Calculated properties

Crystal	Space group	Case	Method	Remark	Shortest interatomic distance d<sub>min</sub> [Å]
TiV5	C2/m	-	DFT-r2SCAN	-	2.464
W<sub>2</sub>Sc<sub>2</sub>C<sub>3</sub>	C2/m, #12	-	DFT-r2SCAN	-	2.034
Ir3Zn7	C2/m	-	DFT-r2SCAN	-	2.549
Li4SeO5	C2/c	-	DFT-HSE06	-	1.704
La<sub>5</sub>BaSb<sub>6</sub>	C2/m, #12	-	DFT-r2SCAN	-	3.209
FeTeO<sub>3</sub>F	P2<sub>1</sub>/c, #14	-	DFT-HSE06	not the ground state	1.872
Al<sub>2</sub>InScN<sub>4</sub>	C2/m, #12	-	DFT-r2SCAN	-	2.063
IrIn	C2/m	-	DFT-PBEsol	-	2.666
CsThS2F	P21/m	-	DFT-HSE06	-	2.185
WYO<sub>4</sub>(0 1 0) slab	C2/c, #15	slab thickness = 5.5 Å	DFT-r2SCAN	doubtful: the cell's symmetry or starting geometry may have kept it from a lower structure	1.825
ZnLiKO<sub>2</sub>	C2/m, #12	-	DFT-HSE06	-	1.915
Pd<sub>7</sub>Pt<sub>3</sub>	C2/m, #12	-	DFT-r2SCAN	-	2.755
PbSbO<sub>2</sub>I	P2<sub>1</sub>/m, #11	-	DFT-PBEsol	-	2.008
Rh<sub>7</sub>Cr<sub>3</sub>	C2/m, #12	-	DFT-PBEsol	not the ground state	2.574
Sn<sub>4</sub>Cu<sub>2</sub>Sr<sub>3</sub>	C2/m, #12	-	DFT-r2SCAN	-	2.533
AgPd<sub>8</sub>Fe<sub>2</sub>	C2/m, #12	-	DFT-PBEsol	-	2.610